Ba$_2$HfTiRh$_2$As$_4$ in C222, #21 by HISS+SOC => average volume per atom 23 Å³/atom
ZrPt$_2$Zn in Fm$\bar{3}$m, #225 by HSEsol => computed bandgap 0.0 eV
EuCu$_2$Sn$_2$ in C2/m, #12 by r²SCAN => average volume per atom 22 Å³/atom
MgScRh in P$\bar{6}$2m, #189 by MACE-MPA-0 (machine-learned potential) => bulk modulus 90 GPa